Simulation summary

formula & space group & case & theory & remark & result & experiment \\
\hline
AlIn14Ga9Se24 & P31m & - & r2SCAN+D4 & - & computed widest gap near the Fermi level 0.933 eV; computed gap between filled and empty levels 0.933 eV & - \\
K2Mo2O7 & P-1 & - & HSE06 & - & computed widest gap near the Fermi level 5.067 eV; computed gap between filled and empty levels 5.067 eV & - \\
Na2ZrF6 & P-31m & neutral Na vacancy, 27-atom cell & PBEsol & - & computed widest gap near the Fermi level 6.916 eV; computed gap between filled and empty levels 0.000 eV & - \\
MgCd$_4$Zn$_3$O$_8$ & P3m1 & - & HSE06 & - & computed widest gap near the Fermi level 1.047 eV; computed gap between filled and empty levels 1.047 eV & - \\
W$_2$S$_3$Se & Pc & neutral interstitial W, 48-atom cell & HSE06+D3(BJ) & doubtful & computed widest gap near the Fermi level 0.658 eV & - \\
Sc$_3$Al$_3$N$_2$O$_6$ & C2/m & neutral Sc vacancy defect (6-fold site), 28-atom cell & RS-DDH & doubtful & computed widest gap near the Fermi level 1.589 eV & - \\
AlVO$_4$ (aluminum vanadate) & P2/c & neutral O vacancy defect (next to 2 Al and 1 V), 24-atom cell & PBEsol & doubtful & computed widest gap near the Fermi level 1.722 eV & - \\
Na$_2$AcSbTe$_4$ & P2/m & Br-on-Te substitution (next to 1 Ac, 3 Na and 2 Sb), 1 in 16 & HSE06 & - & computed widest gap near the Fermi level 1.057 eV; computed gap between filled and empty levels 0.000 eV & - \\
InGaAl4As6 & Cm & neutral vacancy on the arsenic sublattice (site 1 of 6), supercell size: 36 atoms & vdW-DF-C09 & - & computed widest gap near the Fermi level 0.559 eV; computed gap between filled and empty levels 0.000 eV & - \\
K2NiF4-type barium orthostannate & - & Na-on-Sn substitution, 1 in 5 & r2SCAN & - & computed widest gap near the Fermi level 3.265 eV; computed gap between filled and empty levels 0.000 eV & - \\
In$_2$GaAlN$_4$ & P$\bar{4}$2m & neutral Al on the Ga site, 32-atom cell & SOGGA & - & computed widest gap near the Fermi level 0.811 eV; computed gap between filled and empty levels 0.811 eV & - \\
In$_8$PAs$_7$ & Cm & - & HSE06 & - & computed widest gap near the Fermi level 0.529 eV; computed gap between filled and empty levels 0.529 eV & - \\
LiC2HO2 & P-1 & As substituting for O (site 2 of 2), 1 in 16 & GW (G0W0@r2SCAN) & - & computed widest gap near the Fermi level 3.433 eV; computed gap between filled and empty levels 3.433 eV & - \\
IrAsTe & Pmn21 & neutral As vacancy, 24-atom cell & M08-HX & doubtful: a missing or small moment may come from starting with too little spin, or none & computed widest gap near the Fermi level 0.630 eV; computed gap between filled and empty levels 0.000 eV; net spin moment of the cell 0.000 μB; largest spin moment on one atom 0.000 μB & - \\
stannite-type Cu$_2$HgGeS$_4$ & - & Se-on-Hg substitution, 1 in 4 & CAM-B3LYP & - & computed widest gap near the Fermi level 3.880 eV; computed gap between filled and empty levels 3.880 eV & undoped Cu2HgGeS4 (high-temperature orthorhombic, Pmn21): band gap = 1.6 eV \\
In2Si2O7 & C2/m & Br substituting for O (site 3 of 3), 1 in 28 & r2SCAN+D3(BJ)-ATM & - & computed widest gap near the Fermi level 3.198 eV; computed gap between filled and empty levels 0.000 eV & - \\